First-principles data

Crystal, Space group, Method, Remark, Magnetization M [μB per atom]
Sc5Ir4Si10, P4/mbm, r2SCAN, -, 0.00
GaNb3N4, Pm-3m, r2SCAN, -, 0.00
PrGaSi, #63, r2SCAN, 4f moments left out, 0.00
Sb3TeSe2, #164, r2SCAN+rVV10, -, 0.00
Sb2Se2S, #62, HSE06+D3, -, 0.00
LiFeSi2O6 pyroxene, #15, r2SCAN+U, -, 0.00
ZrW2O8, C2/c, r2SCAN, -, 0.00
Ti8GeSi7, #2, r2SCAN, -, 0.00
In2Ga4O9, #12, r2SCAN+rVV10, -, 0.00
RbMgNiF6, #74, r2SCAN+U, -, 0.00
Cd3AsI2Cl, Pm, r2SCAN+rVV10, -, 0.00
Ca2Pt3Si5, Ibam, r2SCAN, -, 0.00
Pt3Ga7, #229, r2SCAN, -, 0.00
Mg2ZrO4, #12, r2SCAN, -, 0.00
ScRu4Ga3, #229, r2SCAN, the magnetic order is undecided, 0.10
KPd2In3, #63, r2SCAN+rVV10, -, 0.00
Mg3Hg2Se5, I-4m2, r2SCAN+rVV10, -, 0.00
RbCr3O8, C2/m, r2SCAN+U, -, 0.00
Sr9Pb3N2, #164, r2SCAN, -, 0.06
L12 AgAu3, -, r2SCAN+rVV10, -, 0.00
Mg2CdSeS2, #156, r2SCAN+rVV10, -, 0.00
WMo, #227, r2SCAN, -, 0.00
Ti5Al2CN2, R3m, r2SCAN, -, 0.00
ScTi, P-6m2, r2SCAN, -, 0.00